Within DFT (r2SCAN), Ir-193 Mossbauer data on IrPd2Ga2 (Cmmm) is found to have a quadrupole splitting (QS) at the Ir site of 0.73 mm/s, an iridium electric field gradient (V_zz) of 4.55 ×10²¹ V/m² and a η_Q(Ir) of 0.51.
Within r2SCAN+rVV10, Au-197 Mossbauer data on KAuBr2 (R-3m) is found to have a quadrupole splitting (QS) at the Au site of -3.83 mm/s, a gold electric field gradient (V_zz) of -36.1 ×10²¹ V/m² and a η_Q(Au) of 0.00.
The 197Au Mössbauer spectrum of Ba2Pt3AuGe4 (P-4m2) was studied in DFT (r2SCAN), where its quadrupole splitting (QS) at the Au site equals 1.05 mm/s, its gold electric field gradient (V_zz) equals 9.89 ×10²¹ V/m² and its η_Q(Au) equals 0.00.
Au-197 Mossbauer data on Sr2Pt3AuSb4 (P-4m2) was studied in DFT (r2SCAN), where its quadrupole splitting (QS) at the Au site equals -0.88 mm/s, its gold electric field gradient (V_zz) equals -8.30 ×10²¹ V/m² and its η_Q(Au) equals 0.00.
The 193Ir Mössbauer spectrum of Ti2Ta2Ir (I4/mmm) was studied in DFT (r2SCAN), where its quadrupole splitting (QS) at the Ir site equals -3.68 mm/s, its iridium electric field gradient (V_zz) equals -23.9 ×10²¹ V/m² and its η_Q(Ir) equals 0.00.
Within DFT (r2SCAN), the 197Au Mössbauer spectrum of YAuGa4 (Cmcm) is found to have a quadrupole splitting (QS) at the Au site of 0.45 mm/s, a gold electric field gradient (V_zz) of 4.06 ×10²¹ V/m² and a η_Q(Au) of 0.57.
Au-197 Mossbauer data on SrMgAuGe2 (I-4m2) was studied in DFT (r2SCAN), where its quadrupole splitting (QS) at the Au site equals -0.60 mm/s, its gold electric field gradient (V_zz) equals -5.63 ×10²¹ V/m² and its η_Q(Au) equals 0.00.
Au-197 Mossbauer data on PuNi4Au (F-43m) was studied in DFT (r2SCAN), where its quadrupole splitting (QS) at the Au site equals 0.07 mm/s, its gold electric field gradient (V_zz) equals 0.66 ×10²¹ V/m² and its η_Q(Au) equals 0.00.
Within r2SCAN+rVV10, Au-197 Mossbauer data on Cs2AuTaS4 (Fddd) is found to have a quadrupole splitting (QS) at the Au site of -1.47 mm/s, a gold electric field gradient (V_zz) of -13.9 ×10²¹ V/m² and a η_Q(Au) of 0.11.
Within DFT (r2SCAN), Ir-193 Mossbauer data on Li4RhIrO6 (C2) is found to have a quadrupole splitting (QS) at the Ir site of 4.35 mm/s, an iridium electric field gradient (V_zz) of 28.1 ×10²¹ V/m² and a η_Q(Ir) of 0.17.
Within r2SCAN+rVV10, Au-197 Mossbauer data on Na2Au2ThTe4 (C2/m) is found to have a quadrupole splitting (QS) at the Au site of 1.90 mm/s, a gold electric field gradient (V_zz) of 17.8 ×10²¹ V/m² and a η_Q(Au) of 0.21.
Within DFT (r2SCAN), Au-197 Mossbauer data on La2PdAu (P21/m) is found to have a quadrupole splitting (QS) at the Au site of 1.88 mm/s, a gold electric field gradient (V_zz) of 17.7 ×10²¹ V/m² and a η_Q(Au) of 0.06.
Ir-193 Mossbauer data on hollandite-type KIr4O8 (I4/m) was studied in DFT (r2SCAN), where its quadrupole splitting (QS) at the Ir site equals 1.95 mm/s, its iridium electric field gradient (V_zz) equals 11.1 ×10²¹ V/m² and its η_Q(Ir) equals 0.92.
Ir-193 Mossbauer data on Sc3RhIr2Sn3 (P-62m) was studied in DFT (r2SCAN), where its quadrupole splitting (QS) at the Ir site equals 5.99 mm/s, its iridium electric field gradient (V_zz) equals 38.8 ×10²¹ V/m² and its η_Q(Ir) equals 0.00.
Ir-193 Mossbauer data on La6IrCl11 (C2/m) was studied in r2SCAN+rVV10, where its quadrupole splitting (QS) at the Ir site equals 15.29 mm/s, its iridium electric field gradient (V_zz) equals 99.1 ×10²¹ V/m² and its η_Q(Ir) equals 0.07.
Au-197 Mossbauer data on Ag2AuZn7 (Cm) was studied in DFT (r2SCAN), where its quadrupole splitting (QS) at the Au site equals 1.21 mm/s, its gold electric field gradient (V_zz) equals 11.1 ×10²¹ V/m² and its η_Q(Au) equals 0.38.
Within DFT (r2SCAN), the 193Ir Mössbauer spectrum of RbIrCdIn2 (P4/mmm) is found to have a quadrupole splitting (QS) at the Ir site of -0.08 mm/s, an iridium electric field gradient (V_zz) of -0.53 ×10²¹ V/m² and a η_Q(Ir) of 0.00.
Within DFT (r2SCAN), the 197Au Mössbauer spectrum of Mg4AuGa3 (P4/mmm) is found to have a quadrupole splitting (QS) at the Au site of 0.29 mm/s, a gold electric field gradient (V_zz) of 2.69 ×10²¹ V/m² and a η_Q(Au) of 0.00.
The 197Au Mössbauer spectrum of K5AuBr4 (C2/m) was studied in r2SCAN+rVV10, where its quadrupole splitting (QS) at the Au site equals -0.08 mm/s, its gold electric field gradient (V_zz) equals -0.68 ×10²¹ V/m² and its η_Q(Au) equals 0.67.
Ir-193 Mossbauer data on IrCu2 (P-3m1) was studied in DFT (r2SCAN), where its quadrupole splitting (QS) at the Ir site equals 1.83 mm/s, its iridium electric field gradient (V_zz) equals 11.9 ×10²¹ V/m² and its η_Q(Ir) equals 0.00.
Au-197 Mossbauer data on SrMg3Au2 (P6/mmm) was studied in DFT (r2SCAN), where its quadrupole splitting (QS) at the Au site equals 1.33 mm/s, its gold electric field gradient (V_zz) equals 12.6 ×10²¹ V/m² and its η_Q(Au) equals 0.04.
Within DFT (r2SCAN), Au-197 Mossbauer data on PdPtAu2Sn6 (P21/c) is found to have a quadrupole splitting (QS) at the Au site of 1.59 mm/s, a gold electric field gradient (V_zz) of 14.6 ×10²¹ V/m² and a η_Q(Au) of 0.40.
Within DFT (r2SCAN), Ir-193 Mossbauer data on Sr3Ir2As4 (C2/m) is found to have a quadrupole splitting (QS) at the Ir site of 1.20 mm/s, an iridium electric field gradient (V_zz) of 7.60 ×10²¹ V/m² and a η_Q(Ir) of 0.37.
Within DFT (r2SCAN), Ir-193 Mossbauer data on Y3Ir2PdIn3 (P-62m) is found to have a quadrupole splitting (QS) at the Ir site of 4.80 mm/s, an iridium electric field gradient (V_zz) of 31.1 ×10²¹ V/m² and a η_Q(Ir) of 0.00.